Calculated properties

* AuPt₂Y₂Ca [I4mm]: LDA DOS near E_F (about ±0.4 eV) 0.537 states/eV per atom, enthalpy of mixing ΔH_mix from the P4/mmm end members CaY₂Au₃ and CaY₂Pt₃ 4.991 meV per atom
* NbPt4 [I4/m]: HSE06 DOS near E_F (about ±0.4 eV) 0.725 states/eV per atom, largest normal-mode wavenumber at the simulation cell's Brillouin-zone center 197.5 cm-1
* ZnMgTe₂ [P3̄1m]: WC DOS near E_F (about ±0.4 eV) 0.277 states/eV per atom
* delta-WN [P-6m2]: LDA DOS near E_F (about ±0.4 eV) 0.503 states/eV per atom
* Al₂AuAgLa₈ [I4/mmm], +4.5% [100]/[001] shear strain: vdW-DF-C09 DOS near E_F (about ±0.4 eV) 1.035 states/eV per atom, strain energy 5.720 meV per atom, τ_shear 1.439 GPa
* Pb₄S₆SeTe [R3m], in the unit cell of Sn₄S₆SeTe: r2SCAN DOS near E_F (about ±0.4 eV) 0.361 states/eV per atom
* Nb₂Ti₆CN [Fm3̄m]: LDA DOS near E_F (about ±0.4 eV) 0.830 states/eV per atom
* Co5PtNi2 [I4/mmm]: PBEsol DOS near E_F (about ±0.4 eV) 1.101 states/eV per atom, spin polarisation near the Fermi level -60.98 %, polycrystalline shear modulus in the Voigt-Reuss-Hill approximation 124.8 GPa, polycrystalline Young's modulus (Hill) 318.9 GPa, largest normal-mode wavenumber at the simulation cell's Brillouin-zone center 299.9 cm-1, maximum spin magnetic moment on a single atom 1.815 μB
* ZrTiTa2Nb4Ge4 [I4mm]: r²SCAN+rVV10 DOS near E_F (about ±0.4 eV) 0.422 states/eV per atom, enthalpy of mixing ΔH_mix from the P4mm end members TiTaNb₂Ge₂ and ZrTaNb₂Ge₂ 6.106 meV per atom
* Al₂Zn₂Sr [Fmmm]: r2SCAN DOS near E_F (about ±0.4 eV) 0.360 states/eV per atom
* Sc₂O [Fddd]: r2SCAN DOS near E_F (about ±0.4 eV) 0.610 states/eV per atom
* Ta2Nb4C3N3 [P3m1]: vdW-DF-cx DOS near E_F (about ±0.4 eV) 0.388 states/eV per atom
* VCa₂O₄ [Fd3̄m]: LDA DOS near E_F (about ±0.4 eV) 0.451 states/eV per atom, spin polarisation near the Fermi level 92.94 %, maximum spin magnetic moment on a single atom 0.973 μB
* ZnLaGe [P6̄m2]: optB88-vdW DOS near E_F (about ±0.4 eV) 0.621 states/eV per atom, largest normal-mode wavenumber at the simulation cell's Brillouin-zone center 236.7 cm-1
* Cd₂ZnSe₃ [I2₁2₁2₁]: LDA DOS near E_F (about ±0.4 eV) 0.078 states/eV per atom
* HfTiN2 [R-3m]: r²SCAN+rVV10 DOS near E_F (about ±0.4 eV) 0.379 states/eV per atom
* Sn₅Se₆ [C2/m]: r2SCAN DOS near E_F (about ±0.4 eV) 0.381 states/eV per atom
* Pb₄S₇O [P1]: PBEsol DOS near E_F (about ±0.4 eV) 0.361 states/eV per atom
* Co6ZnGaSn4 [P6/mmm]: PBEsol DOS near E_F (about ±0.4 eV) 1.056 states/eV per atom, spin polarisation near the Fermi level -48.28 %, polycrystalline shear modulus in the Voigt-Reuss-Hill approximation 51.64 GPa, polycrystalline Young's modulus (Hill) 138.2 GPa, C11 194.4 GPa, C12 143.2 GPa
* hexagonal VB₂: PBEsol DOS near E_F (about ±0.4 eV) 0.388 states/eV per atom, orientationally averaged unscreened plasma frequency 6.164 eV, free-carrier plasma energy in the ab plane 5.880 eV, ħω_p,c 6.698 eV, direction-averaged resistivity scaling figure of merit (ρ_0λ) 7.115 10⁻¹⁶ Ω m², basal-plane ρλ 7.597 10⁻¹⁶ Ω m²
* TaVCu6Zn4 [I4/mmm], at 20 GPa: BLYP DOS near E_F (about ±0.4 eV) 0.453 states/eV per atom
* Pb₇Pd₅ [I4mm]: HSE03 DOS near E_F (about ±0.4 eV) 0.399 states/eV per atom
* Al₂Pt₃La [P6/mmm]: rSCAN (remark: doubtful) DOS near E_F (about ±0.4 eV) 0.405 states/eV per atom
* GaNb₅ [P2/m]: r2SCAN DOS near E_F (about ±0.4 eV) 0.861 states/eV per atom, largest normal-mode wavenumber at the simulation cell's Brillouin-zone center 240.1 cm-1
* Sr2PdPtBi2 [Pc]: rev-vdW-DF2 DOS near E_F (about ±0.4 eV) 0.444 states/eV per atom
* Zn₂SrSi₂N [Fmmm]: rVV10 DOS near E_F (about ±0.4 eV) 0.208 states/eV per atom
* Ta4Te5Se3 [Cm]: r2SCAN DOS near E_F (about ±0.4 eV) 0.510 states/eV per atom
* IrCoLa₂Ge₂ [P4̄m2]: r²SCAN+rVV10 DOS near E_F (about ±0.4 eV) 0.579 states/eV per atom, spin polarisation near the Fermi level 14.42 %, maximum spin magnetic moment on a single atom 1.123 μB, enthalpy of mixing ΔH_mix from the P4/nmm end members LaCoGe and LaIrGe 8.238 meV per atom
* NiSc₂In₂ [Fmmm]: r2SCAN DOS near E_F (about ±0.4 eV) 0.719 states/eV per atom, largest normal-mode wavenumber at the simulation cell's Brillouin-zone center 235.4 cm-1
* TaS₂ [Cm]: HSE06+D3(BJ) DOS near E_F (about ±0.4 eV) 0.518 states/eV per atom
* Pd₂NiNb₃Ti₆ [Cmmm], +3.38% [100]/[001] shear strain: optB86b-vdW DOS near E_F (about ±0.4 eV) 1.069 states/eV per atom
* Pt₃Pd₃La₄Sr₂ [I4/mmm]: HSE06 DOS near E_F (about ±0.4 eV) 0.474 states/eV per atom